formula	system	theory	remark	result
Si(100)-(2×1), with one Cl on each dimer atom	one impact of a neutral 5 eV H atom, incident along the normal, on a line that passes 1.91 Å from Si 1.2 Å below the top and 0.14 Å from Si 2.5 Å below the top, slab at 0 K, depths below the host's highest atom, negative above it	r2SCAN molecular dynamics	one trajectory, not a mean	projectile–nearest-atom separation at 12.4 fs 2.12 Å; projectile–nearest-atom separation at 14.3 fs 1.50 Å; projectile–nearest-atom separation at 16.7 fs 1.01 Å; projectile–nearest-atom separation at 20.1 fs 1.80 Å; projectile–nearest-atom separation at 26.5 fs 2.06 Å; projectile–nearest-atom separation at 33.4 fs 1.85 Å
clean (100) surface of tungsten	one impact of a neutral 15 eV He atom, incident along the normal, on a line that passes 1.45 Å from W at the top and 1.70 Å from W at the top, slab at 0 K, depths below the host's highest atom, negative above it	r2SCAN molecular dynamics	one trajectory, not a mean	projectile–nearest-atom separation at 0.5 fs 3.49 Å; projectile–nearest-atom separation at 2.9 fs 2.91 Å; projectile–nearest-atom separation at 5.4 fs 2.37 Å; projectile–nearest-atom separation at 7.9 fs 1.90 Å; projectile–nearest-atom separation at 10.5 fs 1.57 Å; projectile–nearest-atom separation at 13.5 fs 1.55 Å
(0001) face of graphite	one impact of a neutral 42 eV Ar atom, incident along the normal, on a line that passes 0.70 Å from C at the top and 0.72 Å from C at the top, slab at 0 K, depths below the host's highest atom, negative above it	r2SCAN molecular dynamics	one trajectory, not a mean	projectile–nearest-atom separation at 0.9 fs 3.39 Å; projectile–nearest-atom separation at 5.5 fs 2.76 Å; projectile–nearest-atom separation at 10.1 fs 2.15 Å; projectile–nearest-atom separation at 15.1 fs 1.65 Å; projectile–nearest-atom separation at 18.7 fs 1.50 Å; projectile–nearest-atom separation at 23.3 fs 1.58 Å
clean (111) surface of platinum	one impact of a neutral 14.3 eV Xe atom, incident at 45° from the normal, on a line that passes 1.34 Å from Pt at the top and 1.03 Å from Pt at the top, slab at 0 K, depths below the host's highest atom, negative above it	r2SCAN molecular dynamics	one trajectory, not a mean	projectile–nearest-atom separation at 89.4 fs 2.09 Å; projectile–nearest-atom separation at 97 fs 2.05 Å; projectile–nearest-atom separation at 131.4 fs 2.32 Å; projectile–nearest-atom separation at 173.1 fs 2.89 Å; projectile–nearest-atom separation at 213 fs 3.84 Å; projectile–nearest-atom separation at 253.1 fs 4.68 Å
monoclinic-phase HfO2(-111) without adsorbates	one impact of a neutral 15 eV Ar atom, incident along the normal, aimed at a point 0.1 Å from the middle of the widest gap between the top atoms, on a line that passes 0.30 Å from O 2.0 Å below the top and 1.78 Å from Hf 1.5 Å below the top, slab at 0 K, depths below the host's highest atom, negative above it	r2SCAN molecular dynamics	one trajectory, not a mean	projectile–nearest-atom separation at 50.9 fs 1.97 Å; projectile–nearest-atom separation at 69.4 fs 2.31 Å; projectile–nearest-atom separation at 82 fs 2.42 Å; projectile–nearest-atom separation at 93.4 fs 2.74 Å; projectile–nearest-atom separation at 104.3 fs 3.12 Å; projectile–nearest-atom separation at 115.1 fs 3.49 Å